Simulation summary

When dolerophanite (Cu2O(SO4)) is calculated with r2SCAN, the electric field gradient Vzz at S is -1.89 ×10²¹ V/m², the S-site field-gradient asymmetry parameter is 0.88, the modulus of the sulfur nuclear quadrupole coupling e²Qq/h is 3.17 MHz and the max. NQR freq. (S) is 1.78 MHz.
We ran r2SCAN on Ni2AuIn (#123) and found that its electric field gradient Vzz at Ni is -2.59 ×10²¹ V/m², its Ni-site field-gradient asymmetry parameter is 0.63, its modulus of the nickel nuclear quadrupole coupling e²Qq/h is 10.1 MHz, its max. NQR freq. (Ni) is 5.39 MHz, its electric field gradient Vzz at In is -1.17 ×10²¹ V/m² and its In-site field-gradient asymmetry parameter is 0.00.